First-principles data

Compound; Space group; Case; Method; Result
SrCa2Cr2O7; Cmcm; -; r²SCAN; magnetic moment 0.00 μB per atom
α-LiAlO2; R-3m; -1.2% biaxial strain in the (0001) plane; PBEsol+D3; "strain-induced change in total energy 3.672 meV per atom; mean in-plane stress σ∥ (positive = tensile) -6.338 GPa"